First-principles data

According to transition-state theory on optB88-vdW//r²SCAN+rVV10, H2 adsorbed on AlN(0001), with NH2 on three in four of the top Al atoms and NH3 on the rest, carrying the product of Ru(tmm)(CO)3 → Ru(tmm)(CO)2* + CO (1.00 nm² surface unit cell, gas-phase pressure of 10 Pa) (remark: not checked against measurements; the polar slab has an unscreened field; the precursor's own reaction is doubtful) has a common logarithm of the fraction of sites occupied by the intact molecule at equilibrium at 250 °C, disregarding reactions of -6.8.
At the transition-state theory on r²SCAN+rVV10 level, tetrakis(dimethylamido)zirconium adsorbed on O-terminated TiN(111) with 1 ML O on the sites of the next N layer and H on 1/3 of the O atoms (0.93 nm² surface unit cell, gas-phase pressure of 10 Pa) (remark: not checked against measurements; a lower, reacted state exists) shows a common logarithm of the fraction of sites occupied by the intact molecule at equilibrium at 250 °C, disregarding reactions of -8.7.
At the transition-state theory on rev-vdW-DF2//r²SCAN+rVV10 level, methoxo(methyl)bis(methylcyclopentadienyl)hafnium adsorbed on a full inhibitor layer of butanal (bound by butanal → C4H7O* + ½ H2; 3.8 per nm²) on bare Ru(0001) (1.57 nm² cell, gas at 10 Pa) (remark: not checked against measurements; with estimated vibrations) shows a common logarithm of the fraction of sites occupied by the intact molecule at equilibrium at 250 °C, disregarding reactions of -9.0.
According to transition-state theory on optB88-vdW//r²SCAN+rVV10, bis(cyclopentadienyl)dimethylhafnium adsorbed on a full inhibitor layer of (dimethylamino)trimethylsilane (bound by SiMe3(NMe2) + H* → SiC3H9* + C2H7N; 2.8 per nm²) on a-SiO2 (4.1 OH/nm²) (1.45 nm² surface unit cell, gas-phase pressure of 10 Pa) (remark: not checked against measurements; one patch of a glass that a learned potential made; the slab has a lower form; with estimated vibrations) has a common logarithm of the fraction of sites occupied by the intact molecule at equilibrium at 250 °C, disregarding reactions of -7.1.
At the transition-state theory on r²SCAN+rVV10 level, Mo(CO)6 adsorbed on a full inhibitor layer of 1-hexyne (bound by BuCCH → C6H9* + ½ H2; 5.9 per nm²), less one molecule per cell, on bare Mo(110) slab (1.54 nm² surface unit cell, gas-phase pressure of 10 Pa) (remark: not checked against measurements; with estimated vibrations) shows a common logarithm of the fraction of sites occupied by the intact molecule at equilibrium at 250 °C, disregarding reactions of -9.0.
At the transition-state theory on r²SCAN+rVV10 level, (cyclopentadienyl)tris(dimethylamido)hafnium adsorbed on a full inhibitor layer of 1,3-dimethylimidazol-2-ylidene (bound by IMe → C5H7N2* + ½ H2; 3.4 per nm²), less one molecule per cell, on bare Cu(111) slab (1.48 nm² surface unit cell, gas-phase pressure of 10 Pa) (remark: not checked against measurements; with estimated vibrations) shows a common logarithm of the fraction of sites occupied by the intact molecule at equilibrium at 250 °C, disregarding reactions of -6.6.
At the transition-state theory on r²SCAN+rVV10 level, bis(ethylcyclopentadienyl)ruthenium adsorbed on a full inhibitor layer of 3-hexyne (bound by hexyne + H* → C6H11*; 2.5 per nm²), less one molecule per cell, on a-HfO2 (6.7 OH/nm²) (1.19 nm² surface unit cell, gas-phase pressure of 10 Pa) (remark: not checked against measurements; crowded by its periodic images; one patch of a glass that a learned potential made; with estimated vibrations) shows a common logarithm of the fraction of sites occupied by the intact molecule at equilibrium at 250 °C, disregarding reactions of -5.7.
At the transition-state theory on rev-vdW-DF2//r²SCAN+rVV10 level, MoCl5 adsorbed on a full inhibitor layer of dichlorodimethylsilane (bound by SiMe2Cl2 + H* → SiC2H6Cl* + HCl; 3.6 per nm²), less one molecule per cell, on a-Al2O3 (7.2 OH/nm²) (1.11 nm² surface unit cell, gas-phase pressure of 10 Pa) (remark: not checked against measurements; one patch of a glass that a learned potential made; the slab has a lower form; with estimated vibrations) shows a common logarithm of the fraction of sites occupied by the intact molecule at equilibrium at 400 °C, disregarding reactions of -9.4.
According to transition-state theory on r²SCAN+rVV10, MoF6 adsorbed on a-Si3N4 with 4.3 NH2/nm² and 4.3 NH/nm² (1.16 nm² surface unit cell, gas-phase pressure of 10 Pa) (remark: not checked against measurements; one patch of a glass that a learned potential made; the slab has a lower form) has a common logarithm of the fraction of sites occupied by the intact molecule at equilibrium at 250 °C, disregarding reactions of -2.8.
At the transition-state theory on ωB97M-V//r²SCAN+rVV10 level, H2 adsorbed on amorphous TiO2 surface with 4.1 OH groups per nm² after chemisorption of Mo(CO)6 as Mo(CO)5* with elimination of CO (1.46 nm² surface unit cell, gas-phase pressure of 10 Pa) (remark: not checked against measurements; one patch of a glass that a learned potential made) shows a common logarithm of the fraction of sites occupied by the intact molecule at equilibrium at 250 °C, disregarding reactions of -7.3.
At the transition-state theory on rev-vdW-DF2//r²SCAN+rVV10 level, tetrakis(dimethylamido)hafnium adsorbed on a full inhibitor layer of acetylacetone (enol) (bound by Hacac → C5H7O2* + ½ H2; 2.7 per nm²), less one molecule per cell, on bare Co(0001) slab (1.47 nm² surface unit cell, gas-phase pressure of 10 Pa) (remark: not checked against measurements; with estimated vibrations) shows a common logarithm of the fraction of sites occupied by the intact molecule at equilibrium at 250 °C, disregarding reactions of -15.7.
According to transition-state theory on optB88-vdW//r²SCAN+rVV10, tricarbonyl(trimethylenemethane)ruthenium adsorbed on a full inhibitor layer of butylphosphonic acid (bound by BuPO3H2 + OH* → PC4H10O3* + H2O; 5.6 per nm²) on Cu2O(100) with 5.6×10¹⁴ cm⁻² bridging OH (copper native oxide model) (1.43 nm² surface unit cell, gas-phase pressure of 10 Pa) (remark: not checked against measurements; with estimated vibrations) has a common logarithm of the fraction of sites occupied by the intact molecule at equilibrium at 250 °C, disregarding reactions of -9.7.
At the transition-state theory on HSE06-D3(BJ)//r²SCAN+rVV10 level, tricarbonyl(trimethylenemethane)ruthenium adsorbed on a full inhibitor layer of butanethiol (bound by BuSH + OH* → C4H9S* + H2O; 3.1 per nm²) on amorphous Ta2O5 with 4.7 OH per nm² (1.27 nm² cell, gas at 10 Pa) (remark: not checked against measurements; one patch of a glass that a learned potential made; the slab has a lower form; with estimated vibrations) shows a common logarithm of the fraction of sites occupied by the intact molecule at equilibrium at 250 °C, disregarding reactions of -7.9.
According to transition-state theory on rev-vdW-DF2//r²SCAN+rVV10, MoO2Cl2 adsorbed on a full inhibitor layer of ethanol (bound by EtOH + OH* → C2H5O* + H2O; 4.5 per nm²) on hydroxylated monoclinic ZrO2(-111), with 4.5 bridging OH per nm² (1.33 nm² cell, gas at 10 Pa) (remark: not checked against measurements; with estimated vibrations) has a common logarithm of the fraction of sites occupied by the intact molecule at equilibrium at 400 °C, disregarding reactions of -4.2.
According to transition-state theory on r²SCAN+rVV10, Ge2H6 adsorbed on Ge(100)-(2×1), with one H on each dimer atom (1.28 nm² cell, gas at 10 Pa) (remark: not checked against measurements) has a common logarithm of the fraction of sites occupied by the intact molecule at equilibrium at 250 °C, disregarding reactions of -8.9.
At the transition-state theory on rev-vdW-DF2//r²SCAN+rVV10 level, tetraisopropoxohafnium adsorbed on wurtzite-structure (B4) CoO(0001) with 5.7 bridging OH per nm², standing in for the native oxide of cobalt (1.40 nm² surface unit cell, gas-phase pressure of 10 Pa) (remark: not checked against measurements; includes a rearrangement of the surface; this method nearly closes the oxide's gap) shows a common logarithm of the fraction of sites occupied by the intact molecule at equilibrium at 250 °C, disregarding reactions of 0.0.